Simulation summary

Task: estimate the vdW-DF result for In3TlS4 (space group I-42m) (remark: doubtful: the cell and its end members may not have kept one structure).
Answer: energy of mixing from TlS and InS in the I4/mcm structure 98.04 meV/atom